Calculated properties

Formula & Symmetry & Case & Theory & Result \\
\hline
Al & Fm-3m & in compression along [110], other stresses relaxed & DFT-r2SCAN & transverse strain ε⊥ orthogonal to [001] and the load under an applied compressive strain of 0.8% 0.2 %; transverse strain ε⊥ orthogonal to [001] and the load under an applied compressive strain of 2% 0.5 %; transverse strain ε⊥ orthogonal to [001] and the load under an applied compressive strain of 4% 1.0 %; transverse strain ε⊥ orthogonal to [001] and the load under an applied compressive strain of 6% 1.5 %; transverse strain ε⊥ orthogonal to [001] and the load under an applied compressive strain of 8% 2.1 %; transverse strain ε⊥ orthogonal to [001] and the load under an applied compressive strain of 10% 2.5 % \\
W & Im-3m & under a constant hydrostatic tension of 2 GPa, in tension along [111], other stresses relaxed, stress and strain counted from the hydrostatic state & DFT-r2SCAN & ε_trans along [1-10] at ε_axial = +30% -7.0 % \\